r2SCAN+rVV10 gives K5Bi6Te12 in No. 166 a calculated density of 5.97 g/cm3, an energy above the lowest-energy combination of other phases of 31 meV per atom, a crystal binding energy relative to isolated atoms of 2.80 eV/atom and a D(EF) of 0.32 per eV per atom. DFT (r2SCAN) gives Y3Ni in No. 12 a calculated density of 5.02 g/cm3, an energy above the lowest-energy combination of other phases of 18 meV per atom, a crystal binding energy relative to isolated atoms of 4.44 eV/atom and a D(EF) of 0.96 per eV per atom. DFT (r2SCAN) predicts that RbAgZrTe2S in No. 11 has a calculated density of 5.33 g/cm3, an energy above the lowest-energy combination of other phases of -11 meV per atom and a crystal binding energy relative to isolated atoms of 3.95 eV/atom. r2SCAN+rVV10 predicts that Pt11Bi16I6 in No. 90 has a calculated density of 11.40 g/cm3, an energy above the lowest-energy combination of other phases of 36 meV per atom, a crystal binding energy relative to isolated atoms of 3.83 eV/atom and a D(EF) of 0.42 per eV per atom. optB86b-vdW gives Ac2CoSi in R3m a calculated density of 7.84 g/cm3, an energy above the lowest-energy combination of other phases of 52 meV per atom and a D(EF) of 0.84 per eV per atom. In experiments on HgIn2S4 (Fd-3m), the density is 5.79 g/cm³ (spinel, directly measured density). DFT (r2SCAN) gives HgIn2S4 in Fd-3m a calculated density of 5.67 g/cm3, an energy above the lowest-energy combination of other phases of -27 meV per atom and a crystal binding energy relative to isolated atoms of 3.07 eV/atom. r2SCAN+rVV10 predicts that Hf3AgTe in No. 129 has a calculated density of 11.52 g/cm3, a crystal binding energy relative to isolated atoms of 5.47 eV/atom and a D(EF) of 0.682 per eV per atom. DFT (r2SCAN) gives Re5CN2 in No. 194 a calculated density of 18.26 g/cm3, a crystal binding energy relative to isolated atoms of 6.83 eV/atom and a D(EF) of 0.328 per eV per atom. DFT (r2SCAN) gives ordered Mg0.5Cd0.5BeS2 in No. 17 a calculated density of 3.16 g/cm3, an energy above the lowest-energy combination of other phases of 51 meV per atom and a crystal binding energy relative to isolated atoms of 3.96 eV/atom. r2SCAN+rVV10 predicts that AgCd2InS4 in Pmn21 has a calculated density of 4.84 g/cm3 and a crystal binding energy relative to isolated atoms of 3.27 eV/atom. DFT (r2SCAN) gives ScGe2 in Fddd a calculated density of 5.76 g/cm3, an energy above the lowest-energy combination of other phases of 178 meV per atom, a crystal binding energy relative to isolated atoms of 4.35 eV/atom and a D(EF) of 0.65 per eV per atom. DFT (r2SCAN) predicts that GdSn3V7WO28 in P1 has a calculated density of 3.53 g/cm3, an energy above the lowest-energy combination of other phases of 35 meV per atom and a crystal binding energy relative to isolated atoms of 5.76 eV/atom. DFT (r2SCAN) predicts that Sr3Ru8O16 in No. 2 has a calculated density of 6.05 g/cm3, an energy above the lowest-energy combination of other phases of 126 meV per atom, a crystal binding energy relative to isolated atoms of 5.23 eV/atom and a D(EF) of 0.17 per eV per atom. DFT (r2SCAN) gives Dy15SbO24 in R3 a calculated density of 8.18 g/cm3 and an energy above the lowest-energy combination of other phases of 37 meV per atom. DFT-PBEsol predicts that Hf3Ir2CuInSb2 in No. 44 has a calculated density of 12.26 g/cm3 and an energy above the lowest-energy combination of other phases of 43 meV per atom. DFT (r2SCAN) predicts that manganese(II) diarsenate in No. 14 has a calculated density of 4.58 g/cm3, an energy above the lowest-energy combination of other phases of 65 meV per atom and a crystal binding energy relative to isolated atoms of 4.52 eV/atom.